First-principles data

the Ge3 Mo1 Si3 W2(0 1 0) surface (space group No. 8) (7.0 Å film) was studied in DFT-PBEsol (remark: doubtful: it includes the strain energy of another functional's geometry), where its γ_surf equals 2.2 J/m². The (0001) surface of C40 VSi2 (space group P6422) (8.4 Å film) was studied in DFT-PBEsol, where its γ_surf equals 2.4 J/m².